DFT-r2SCAN predicts that Rh2GeSb [P21/m] has an ω_p of 3.66 eV, an rms electron group velocity at E_F of 7.14 ×10⁵ m/s, a resistivity–mean free path product (ρλ) of 27.1 ×10⁻¹⁶ Ω m², a min. plasma freq. of 2.51 eV, a Drude plasma energy (maximum over directions) of 4.93 eV and a resistivity–mean free path product along the best axis of 15.2 ×10⁻¹⁶ Ω m².

DFT-r2SCAN predicts that Sn6CaSr2 [C2/m] has an ω_p of 2.85 eV, an rms electron group velocity at E_F of 4.95 ×10⁵ m/s, a resistivity–mean free path product (ρλ) of 32.5 ×10⁻¹⁶ Ω m², a min. plasma freq. of 1.85 eV, a Drude plasma energy (maximum over directions) of 3.27 eV and a resistivity–mean free path product along the best axis of 25.7 ×10⁻¹⁶ Ω m².